Computed values

r²SCAN+rVV10 run on tetragonal CsAg2TaS4 (I-42m) finished: ρ = 5.26 g/cm³, decomposition energy (negative if stable) = 67 meV/atom, E_coh = 4.31 eV per atom
r²SCAN run on cubic KIrCd3 (Pm-3m) finished: ρ = 6.63 g/cm³, decomposition energy (negative if stable) = 45 meV/atom, E_coh = 2.28 eV per atom, Fermi-level density of states = 0.29 per eV per atom